DFT results

## Ba3In2Ge4 in C2/m
PET-OMAD-S (machine-learned potential) results
shear modulus (Hill average): 24.58 GPa
Young's modulus (Hill average): 61.12 GPa
Poisson's ratio (Hill average): 0.243
longitudinal speed of sound in a polycrystal: 3.453 km/s
transverse speed of sound in a polycrystal: 2.012 km/s
elastic Debye temperature: 218.0 K

## Sc1 Te2 in Immm, No. 71
SevenNet-l3i5 (machine-learned potential) results
shear modulus (Hill average): 16.37 GPa
Young's modulus (Hill average): 43.60 GPa
Poisson's ratio (Hill average): 0.332
longitudinal speed of sound in a polycrystal: 3.312 km/s
transverse speed of sound in a polycrystal: 1.661 km/s
elastic Debye temperature: 182.7 K